Calculated properties

Ti$_{6}$CuP$_{2}$ (P$\bar{6}$2m) was studied in PBEsol, where its lowest optical phonon at the zone centre (negative if imaginary) equals 156.2 cm⁻¹. ordered Mg$_{0.5}$Cd$_{0.25}$Zn$_{0.25}$S (P3m1) (P3m1 site ordering, fraction of unlike pairs = 10%) was studied in PBEsol+D3(BJ), where its calculated band gap equals 1.98 eV.